Calculated properties

m-ZrO2 (space group P21/c) with substitutional La at 6.25% and Ge at 3.12% of cation sites plus charge-compensating vacancies at 1.56% of O sites, σ = 0, single SQS configuration, Zr29La2GeO63 / r2SCAN+rVV10 / effective coordination number of La: 6.6 / average bond length of La: 2.372 angstrom / effective coordination number of Zr: 6.6 / average bond length of Zr: 2.140 angstrom / effective coordination number of Ge: 4.4 / average bond length of Ge: 1.843 angstrom
amorphous Al2O3 surface at a coverage of 7.2 OH per nm², surface Al atom (bonded to 4 O, and to C of the adsorbate; 1.5 Å below the adsorbate-free surface's top heavy atom) beside intact adsorbed CH2, surface concentration Γ = 0.90 nm⁻² / r2SCAN+rVV10 (remark: one small patch, and a learned potential made the glass; the surface is metastable, as it has a lower form; at best metastable, as a reacted form is lower; a bond of the surface opens) / smallest bond length d(Al–O): 1.78 angstrom / max. Al-O bond distance: 2.15 angstrom / surface–adsorbate Al–C bond length: 2.01 angstrom